Simulation summary

Compound, Space group, Theory, Volume [Å3/atom]
CuHg2GaSe3S, Cm, DFT (r2SCAN), 24.6
Cs2CaMgAs2, P-4m2, hybrid DFT (HSE06), 34.2